cyclo[C(CH2CH3)(Si)CHCHCHCH] adsorbed on Ru/Si-terminated CsCl-type RuSi(110)
functional: optB88-vdW//rev-vdW-DF2
remark: the same calculation in rev-vdW-DF2 missed its lab check
formation energy (against CH4(g), SiH4(g) and H2(g)): 6.08 eV

monoclinic HfO₂(-111) with hydroxyl coverages of 2.3 OH/nm² (terminal) and 2.3 OH/nm² (bridging), reaction O-H* + O-Hf(OH)3* → (O)2Hf(OH)2* + H2O (condensation; following O-H* + HfCl4 → O-HfCl3* + HCl and then O-HfCl3* + H2O → O-HfCl2(OH)* + HCl and then O-HfCl2(OH)* + H2O → O-HfCl(OH)2* + HCl and then O-HfCl(OH)2* + H2O → O-Hf(OH)3* + HCl; the grafted Hf is bonded to two O and one OH of the surface), 1.31 nm² slab cell
functional: ωB97M-V//r2SCAN+rVV10
remark: not checked against measurements
reaction energy (to the separated products): 2.12 eV
reaction energy (to the adsorbed products, before desorption): 0.89 eV
desorption energy of the gaseous product: 1.23 eV

reaction SiCl* + H* → HCl* + Si* on Si-terminated tetragonal MoSi2(112) precovered with 7.3 Si per nm², simulation cell of 1.24 nm² in the surface plane
functional: r2SCAN+rVV10//rev-vdW-DF2
remark: the same calculation in rev-vdW-DF2 missed its lab check on clean surfaces' barriers; the barrier may be too high, as the path starts above the reactants' lowest state; the surface itself rearranges; the layer rearranges into a lower form than its reference; the search may have missed a lower arrangement of the layer
energy of the transition state less that on the clean surface, both relative to the gas: 0.51 eV

YCI (C2/m), r2SCAN structure, axes b < a < c
functional: r2SCAN + Boltzmann transport with a constant mean free path
remark: this method missed its lab check; without dispersion, so weakly bound layers or chains may lie too far apart; so anisotropic that a polycrystal's value can lie far from the mean; numerically unsure, as it hardly conducts in one direction
apparent carrier density from the size of the mean Hall coefficient at 295 K: 0.313 ×10²² cm⁻³

[In(NH₂OH)₂(H₂O)₄]³⁺ + NH₂OH ⇌ [In(NH₂OH)₃(H₂O)₃]³⁺ + H₂O in water, ligand, in any protonation state: hydroxylamine
functional: PBE0-D3(BJ)/SMD//B3LYP-D4 with 12 explicit outer waters
remark: the same calculation in ωB97M-V/SMD missed its lab check; the method's mean absolute error on like measurements is 2.2 log units
log10 of the binding constant at 25 °C: 1.6

initially clean m-ZrO₂(-111) with an adsorbed HF density of 5.3 × 10¹⁴ cm⁻², lateral cell area of 1.33 nm²
functional: r2SCAN+rVV10
remark: a rebuilt layer, which a real surface needn't reach; from a provisional projection
mean F-Zr ICOHP (added F bonded to 2 Zr): -3.29 eV
mean F-Zr bond order ICOBI (added F bonded to 2 Zr): 0.36

neutral complex [Zn(C₄H₂O₄)(H₂O)₅] in water, octahedral, singlet, ligand bound by 1 carboxyl O; ligand, in any protonation state: maleate
functional: B3LYP-D4/C-PCM with no outer waters
bond length from Zn to the ligand's carboxyl O: 2.038 Å
shortest bond length from Zn to water: 2.137 Å
longest bond length from Zn to water: 2.157 Å

AlH(CH₂CHCH₂)* → AlH* + CH₂CHCH₂* on Al/Ni-terminated NiAl(110)
functional: r2SCAN+rVV10//rev-vdW-DF2
remark: this method puts whole depositions too far uphill
reaction energy (each species adsorbed separately): 0.36 eV